Simulation summary

| crystal | space group | functional | result |
|---|---|---|---|
| Hf2ZnAl | Amm2 | r²SCAN | NN Zn–Al separation 2.54 Å; NN Hf–Zn separation 2.85 Å; NN Hf–Al separation 2.86 Å |
| La$_2$Ru$_3$RhSi$_4$ | P$\bar{4}$m2, No. 115 | r²SCAN | NN Ru–Si separation 2.37 Å; NN Rh–Si separation 2.39 Å; NN La–Ru separation 3.25 Å |
| CaPt$_2$Ga$_2$ | P4/nmm, No. 129 | r²SCAN | NN Pt–Ga separation 2.49 Å; NN Ca–Pt separation 3.18 Å |
| TaNb4Au | P2/m | r²SCAN | closest Au–Au contact distance 2.75 Å; closest Nb–Nb contact distance 2.75 Å; closest Ta–Ta contact distance 2.75 Å |
| Cu$_2$Cd$_3$Br$_8$ | C2/m, No. 12 | r2SCAN+rVV10 | NN Cu–Br separation 2.37 Å; NN Cd–Br separation 2.77 Å |
| HfTaMnFe | F$\bar{4}$3m, No. 216 | r²SCAN | NN Hf–Fe separation 2.67 Å; NN Hf–Mn separation 2.67 Å; NN Ta–Mn separation 2.67 Å |
| RuSbPo | P2$_1$/c, No. 14 | r²SCAN | NN Ru–Sb separation 2.68 Å; NN Ru–Po separation 2.69 Å |
| VIrSi | P$\bar{6}$m2, No. 187 | r²SCAN | NN Ir–Si separation 2.38 Å; NN V–Ir separation 2.76 Å |